First-principles data

Q: What does DFT (r2SCAN) give for rhombohedral Mo6LiNa3Se8 in No. 148?
A: The net magnetic moment is 0.00 μB per atom.

Task: estimate the DFT (r2SCAN) result for Ni26Pt6Ge30BSb in Pm.
Answer: net magnetic moment 0.00 μB per atom

Task: estimate the r2SCAN+rVV10 result for NaTlIn2Se4 in R-3m.
Answer: net magnetic moment 0.00 μB per atom

Task: estimate the r2SCAN+rVV10 result for NiAs-type BaO in P63/mmc.
Answer: net magnetic moment 0.00 μB per atom

Task: estimate the DFT (r2SCAN) result for tetragonal Mo5Ti25N29 in No. 75.
Answer: net magnetic moment 0.00 μB per atom

Q: What does HSEsol give for orthorhombic Lu2BaTe4 in No. 62?
A: The net magnetic moment is 0.00 μB per atom.

Task: estimate the r2SCAN+rVV10 result for tetragonal Zn3Cu2Br8 in No. 81.
Answer: net magnetic moment 0.00 μB per atom

Q: What does DFT (PBEsol) give for orthorhombic La2OTe2 in No. 72?
A: The net magnetic moment is 0.00 μB per atom.

Task: estimate the DFT (r2SCAN) result for rhombohedral Cs8H3S in No. 166.
Answer: net magnetic moment 0.06 μB per atom

Q: What does r2SCAN+rVV10 give for triclinic AsTeSe2 in No. 1?
A: The net magnetic moment is 0.00 μB per atom.

Q: What does DFT (r2SCAN) give for hexagonal Be2Pd3Y in No. 191?
A: The net magnetic moment is 0.00 μB per atom.

Task: estimate the DFT (r2SCAN) result for ScTiN in Cmmm.
Answer: net magnetic moment 0.00 μB per atom

Task: estimate the DFT (r2SCAN) result for HfZr2Pd2 in P4/nmm.
Answer: net magnetic moment 0.00 μB per atom

Task: estimate the DFT (r2SCAN) result for trigonal TcTi7La8Sb8O48 in No. 149 (remark: the magnetic order is undecided).
Answer: net magnetic moment 0.04 μB per atom

Q: What does hybrid DFT (HSE06) give for orthorhombic BeZnGe2N4 in No. 31?
A: The net magnetic moment is 0.00 μB per atom.

Q: What does DFT (r2SCAN) give for Ni2Sn in P4/nmm?
A: The net magnetic moment is 0.00 μB per atom.

Task: estimate the r2SCAN+U result for Fe8Sb2O15 in R32.
Answer: net magnetic moment 0.00 μB per atom

Q: What does DFT (PBEsol) give for monoclinic Ta2ZrC3 in No. 12?
A: The net magnetic moment is 0.00 μB per atom.

Task: estimate the DFT (PBEsol) result for Ba6Mg23 in Fm-3m (remark: the magnetic order is undecided).
Answer: net magnetic moment 0.03 μB per atom

Q: What does HSE06+D3 give for orthorhombic Cs3AsSe4 in No. 62?
A: The net magnetic moment is 0.00 μB per atom.

Q: What does DFT (r2SCAN) give for Zr3WRe5 in R-3?
A: The net magnetic moment is 0.00 μB per atom.

Q: What does r2SCAN+rVV10 give for triclinic Sr4Hf3SiB8O24 in No. 2?
A: The net magnetic moment is 0.00 μB per atom.

Task: estimate the HSE06+D3 result for trigonal PbF3 in No. 163.
Answer: net magnetic moment 0.00 μB per atom

Q: What does DFT (r2SCAN) give for tetragonal Al5Rh3NiO in No. 115?
A: The net magnetic moment is 0.01 μB per atom.

Q: What does r2SCANh give for triclinic GaSiS3 in No. 1?
A: The net magnetic moment is 0.00 μB per atom.

Task: estimate the DFT (r2SCAN) result for tetragonal MnIr2Si in No. 139.
Answer: net magnetic moment 0.00 μB per atom

Q: What does DFT (r2SCAN) give for Be2SnSiAs4 in I-4?
A: The net magnetic moment is 0.00 μB per atom.

Task: estimate the DFT (r2SCAN) result for monoclinic Cu7Bi8S15 in No. 6.
Answer: net magnetic moment 0.00 μB per atom

Q: What does DFT (r2SCAN) give for LiMg2AlTe4 in I-4?
A: The net magnetic moment is 0.00 μB per atom.

Q: What does r2SCAN+rVV10 give for triclinic AlGaZnTeSe3 in No. 1?
A: The net magnetic moment is 0.00 μB per atom.

Task: estimate the DFT (r2SCAN) result for cubic PtSr2GeO6 in No. 225.
Answer: net magnetic moment 0.00 μB per atom

Q: What does DFT (r2SCAN) give for orthorhombic Au3YCa2 in No. 65?
A: The net magnetic moment is 0.00 μB per atom.